First-principles data

1. bare TiN(100), iodoethane adsorbed, 1.16 nm² cell: r2SCAN+rVV10 (remark: not checked against measurements) molecular adsorption energy (negative if bound) -0.71 eV
2. W (110), bare, reaction Mo(CO)6 → Mo(CO)5* + CO* at a full inhibitor layer of (dimethylamino)dimethyl(octyl)silane (bound by SiMe2(nOct)(NMe2) → SiC11H26N* + CH3*; 1.3 per nm²), slab cell with a surface area of 1.48 nm²: rev-vdW-DF2//r2SCAN+rVV10 (remark: not checked against measurements; the inhibitors move aside, over an unknown barrier; the top may be a constrained point on the way into the layer) transition-state energy (relative to the separated reactants) 0.08 eV, shift of the transition-state energy by the inhibitor (inhibited less uninhibited surface, each at its best site) 4.92 eV